{"formula": "amorphous Al2O3 with a surface OH density of 7.2 nm⁻²", "case": "C atom (in a molecule with no bond to the surface; bonded to H, 2 C and Ru; C-C 1.43 to 1.51 Å, C-Ru 2.24 Å; one of 2 alike) of intact adsorbed tricarbonyl(1,3-cyclohexadiene)ruthenium, coverage = 0.90/nm2", "xc": "HSE06 ΔSCF on r2SCAN+rVV10 geometries", "remark": "not checked against measurements; one small patch, and a learned potential made the glass; the surface is metastable, as it has a lower form", "core-level C 1s binding-energy shift (relative to C bonded to H, 2 C and Ru in gaseous Ru(chd)(CO)3, C-C 1.43 to 1.51 Å, C-Ru 2.22 Å) [eV]": -0.23}
{"formula": "Si(100)-(2×1), with one NH2 and one H on each dimer, and every NH2 on the same side of the row", "case": "C atom (in C4F6; bonded to 2 F and C, and to N of the surface; one of 2 alike) of reacted hexafluorobutadiene (turned into C4H4F6N2 (with H4N2 from the slab, on Si)), coverage 0.85 per nm²", "xc": "r2SCAN ΔSCF on r2SCAN+rVV10 geometries", "remark": "not checked against measurements; other products may be lower", "core-level C 1s binding-energy shift (relative to C bonded to 2 F and C in gaseous C4F6) [eV]": -1.58, "initial-state part of the C 1s shift (relative to C bonded to 2 F and C in gaseous C4F6) [eV]": -0.38, "final-state (screening) part of the C 1s shift (relative to C bonded to 2 F and C in gaseous C4F6) [eV]": -1.20}
{"formula": "bixbyite Y2O3 exposing an adsorbate-free (111) plane", "case": "C atom (in CH3O; bonded to 3 H and O) of reacted MeOH (split into CH3O (on Y) and H (on O)), coverage = 0.52/nm2", "xc": "HSE06 ΔSCF on r2SCAN+rVV10 geometries", "remark": "not checked against measurements; other products may be lower", "core-level C 1s binding-energy shift (relative to C bonded to 3 H and O in gaseous MeOH) [eV]": -1.20}
{"formula": "hydroxylated monoclinic ZrO2(-111) surface (4.5 bridging OH/nm²)", "case": "C atom (bonded to 2 H and 2 C) of intact adsorbed Si(nPr)(OMe)3, coverage = 0.75/nm2", "xc": "r2SCAN ΔSCF on r2SCAN+rVV10 geometries", "remark": "not checked against measurements; a bond of the surface opens", "core-level C 1s binding-energy shift (relative to C bonded to 2 H and 2 C in gaseous Si(nPr)(OMe)3) [eV]": -0.39, "initial-state part of the C 1s shift (relative to C bonded to 2 H and 2 C in gaseous Si(nPr)(OMe)3) [eV]": 0.60, "final-state (screening) part of the C 1s shift (relative to C bonded to 2 H and 2 C in gaseous Si(nPr)(OMe)3) [eV]": -0.99}
{"formula": "HfO2(-111) (monoclinic, fluorinated, F coverage 18.3 nm⁻²)", "case": "C atom (bonded to 3 H and S) of intact adsorbed MeSH, coverage = 0.76/nm2", "xc": "HSE06 ΔSCF on r2SCAN+rVV10 geometries", "remark": "not checked against measurements; the surface is metastable, as it has a lower form; a bond of the surface opens", "core-level C 1s binding-energy shift (relative to C bonded to 3 H and S in gaseous MeSH) [eV]": -0.02}
{"formula": "bare Rh(111)", "case": "C atom (in C2H6Si; bonded to 3 H and Si; one of 2 alike) of the adsorbed product of the step SiMe3* → SiMe2* + Me* (earlier: SiMe3(NMe2) dissociates at its bond to NMe2), coverage 1.01 per nm²", "xc": "r2SCAN ΔSCF on r2SCAN+rVV10 geometries", "remark": "not checked against measurements; the product may have lower forms", "core-level C 1s binding-energy shift (relative to C bonded to 3 H and Si in gaseous SiMe3(NMe2), after adding the adsorbate-free surface's work function) [eV]": -0.96, "initial-state part of the C 1s shift (relative to C bonded to 3 H and Si in gaseous SiMe3(NMe2), after adding the adsorbate-free surface's work function) [eV]": 1.33, "final-state (screening) part of the C 1s shift (relative to C bonded to 3 H and Si in gaseous SiMe3(NMe2), after adding the adsorbate-free surface's work function) [eV]": -2.29}
{"formula": "α-cristobalite SiO2(101) surface with 4.9 F atoms per nm²", "case": "C atom (bonded to H and 2 C; one of 3 alike) of intact adsorbed pyridine, coverage = 0.61/nm2", "xc": "r2SCAN ΔSCF on r2SCAN+rVV10 geometries", "remark": "not checked against measurements", "core-level C 1s binding-energy shift (relative to C bonded to H and 2 C in gaseous pyridine, a mean over 3 such atoms) [eV]": 0.89, "initial-state part of the C 1s shift (relative to C bonded to H and 2 C in gaseous pyridine, a mean over 3 such atoms) [eV]": 1.56, "final-state (screening) part of the C 1s shift (relative to C bonded to H and 2 C in gaseous pyridine, a mean over 3 such atoms) [eV]": -0.67}
{"formula": "Pt(111), with a quarter layer of O in fcc hollows (2×2)", "case": "C atom (in C8H10O2Ru; bonded to 3 H and C; one of 2 alike) of the adsorbed product of the step Ru(dmbd)(CO)3 → Ru(dmbd)(CO)2* + CO* (dmbd = 2,3-dimethylbutadiene), coverage 0.94 per nm²", "xc": "PBEsol ΔSCF on r2SCAN+rVV10 geometries", "remark": "not checked against measurements; the program warned about the relaxation's electronic state; the product may have lower forms", "core-level C 1s binding-energy shift (relative to C bonded to 3 H and C in gaseous Ru(dmbd)(CO)3, after adding the adsorbate-free surface's work function) [eV]": -0.65}